Computed values

AgCl in P42/mnm / OFR2 (remark: doubtful: it includes the strain energy of another functional's geometry) / formation energy: -0.46 eV per atom; vs experiment: AgCl (chlorargyrite, Fm-3m): formation enthalpy = -127.07 kJ/mol (298.15 K)
tetragonal Ga3NP2 in I-4m2, #119, (100) facet, 7.3 Å slab / r2SCAN / surface energy: 0.85 J/m²